Computed values

Cd at the Σ7 symmetric tilt GB with (321) boundary plane and [-111] rotation axis in fcc Al, 1.19 nm² per solute atom by DFT-r2SCAN (remark: this method missed its lab check) -> ΔE_seg for the most stable segregation site, bulk Al substitutional reference (negative = attractive) -0.44 eV